First-principles data

Within HSE06 (partly with r2SCAN force constants) + T-matrix and Boltzmann transport, an aluminum atom occupying a carbon lattice site in 4H-SiC [P63mc, #186] (4H polytype, hexagonal (h) C site, charge +1, 2 unpaired electrons, no free-carrier scattering, 1e20 defects/cm³, averaged over directions) (remark: the same calculation in r2SCAN missed its lab check on dopants that give free carriers; leaves out scattering by the defect's spin or reorientation; from a small supercell, whose images affect the defect strongly) is found to have a lattice thermal conductivity at 300 K (with only the defect's mass change) of 408 W/(m K).